First-principles data

| formula | case | method | remark | segregation energy at the preferred site with respect to the substitutional position in bulk W (negative = exothermic) [eV] |
|---|---|---|---|---|
| Si at the Σ19 (116)[11̄0] STGB in bcc W | one segregated atom for every 0.62 nm² of boundary | RPBE | the same calculation in r2SCAN missed its lab check | -2.05 |
| molybdenum at the coincidence-lattice interface between the (001) faces of W and TiN | Γ = 1/0.80 atoms/nm², 8:9 interface supercell, twisted by 45°, TiN lattice strained -0.2% and -0.2% | DFT (PBEsol) | not checked against measurements; an idealized interface, with no sites tried inside the TiN | -0.36 |